DFT results

periclase (magnesium oxide), defect pair of a substitutional lithium impurity at the magnesium site and a substitutional nitrogen impurity at the oxygen site, charge 0, spin 1, about C2v symmetry, nucleus: Mg with 5 O at 2.00 to 2.09 Å and 1 N at 2.25 Å, 2.25 Å from the atom with the most spin by PBEsol on HSE06 geometries -> quadrupole coupling eQVzz/h of ²⁵Mg 2.29 MHz, net spin on the atom (in its Voronoi cell) 0.025 electrons